Computed values

PBEsol ΔSCF on HSE06 geometries gives a Si atom (bonded to 1 H at 1.49 Å and 4 O at 1.69 to 1.75 Å; bonded to the added H; 4.3 Å into the amorphous SiO2 from the interface) at interstitial H (charge -1; 5.3 Å into the amorphous SiO2 from the interface) in a stack of SiO2 on Si(001) under 1.5% biaxial tension (remark: atoms' shifts narrowly missed their lab check; one small model of the interface; the frozen core made Si's shifts 12% too large in test molecules; includes this model's interface dipole) a core-level Si 2p binding-energy shift (relative to the mean line inside the Si without the defect) of 1.95 eV, an initial-state part of the Si 2p shift (relative to the mean line inside the Si without the defect) of -0.19 eV and a final-state (screening) part of the Si 2p shift (relative to the mean line inside the Si without the defect) of 2.14 eV.